Calculated properties

rutile TiO2 (P42/mnm), (100) surface, 4.6 Å film by DFT (PBEsol) → specific surface energy 0.8 J m-2; vs experiment: TiO2 (rutile, P42/mnm): mean surface energy = 2.2 J/m² (surface enthalpy)
CoAuIn2Al2 (R-3m), (11-20) facet, 6.3 Å slab by DFT (PBE) → specific surface energy 1.0 J m-2
GeSiN2O (P2_1), (100) facet, 14.4 Å slab by r2SCAN+rVV10 (remark: doubtful: it includes the strain energy of another functional's geometry) → specific surface energy 1.9 J m-2
YAl2N3 (Cmc2_1), (110) facet, 10.0 Å slab by DFT (PBEsol) → specific surface energy 1.8 J m-2